Calculated properties

Cd on Ga's site in wurtzite GaN (P63mc) (charge 0, spin 1/2, about Cs symmetry) was studied in HSE06, where its total spin-up minus spin-down population of the Cd atoms equals 0.04 electrons, its total spin-up minus spin-down population of the Ga atoms equals -0.03 electrons and its total spin-up minus spin-down population of the N atoms equals 0.99 electrons.
The point defect Cd_Ge in tetragonal GeO2 (charge -1, spin 1/2, about D2h symmetry) was studied in PBEsol on HSE06 geometries, where its total spin-up minus spin-down population of the Cd atoms equals 0.18 electrons, its total spin-up minus spin-down population of the Ge atoms equals -0.01 electrons and its total spin-up minus spin-down population of the O atoms equals 0.83 electrons.
Within HSE06, the point defect Cd_Sn in rutile SnO2 (P42/mnm) (defect charge -1, spin quantum number 1/2, local symmetry approx. C2h) is found to have a total spin-up minus spin-down population of the Cd atoms of 0.14 electrons, a total spin-up minus spin-down population of the O atoms of 0.87 electrons and a total spin-up minus spin-down population of the Sn atoms of -0.01 electrons.